First-principles data

* Y3IrAg2 (space group P-3m1), (10-10) surface, 8.6 Å film: vdW-DF-C09 work function Φ 2.90 eV
* lacunar spinel V4GeSe8 (space group F-43m), (001) surface, 15.1 Å film: BLYP work function Φ 4.50 eV